Simulation summary

Task: estimate the PBEsol on HSE06 geometries result for the Si(i)-Bi(Si) associate in diamond cubic elemental silicon (charge 0, spin 1/2, about Cs symmetry, nucleus: Si with 4 Si at 2.35 to 2.43 Å, 3.24 Å from the atom with the most spin, mean of 2 alike) (remark: the isotropic part lacks core polarization).
Answer: isotropic ²⁹Si hyperfine coupling a -79.3 MHz and axial ²⁹Si hyperfine coupling b (A∥ = a + 2b) -1.54 MHz